compound	case	theory	remark	result
Si-O bond breaking (Sn silicate cluster: Si(OH)₃-OSn(OH)₃, etchant: H₃PO₄, solvent: water)	microsolvated by 3 extra waters, 1 mol/L etchant, associative route	PBE0-D3(BJ)/SMD//B3LYP-D4	this method missed its lab check; the metal has fewer neighbors than in many solids, so may react far more easily than its film; the metal may hold too few waters; forms with a further bridge, which can be much lower, were left out	free energy of activation ΔG_act (25 °C, max. rise from reactants or any prior minimum) 55.5 kJ/mol; log10(k_Eyring/s⁻¹) per bond at 25 °C with 1 mol/L etchant 3.1
Ru_Al at the Σ5(310)[001] STGB in NiAl (CsCl structure)	boundary loaded with 1.29 solute atoms per nm²	RPBE	not checked against measurements	segregation energy relative to the equivalent site in bulk NiAl (negative if bound), most stable site -0.57 eV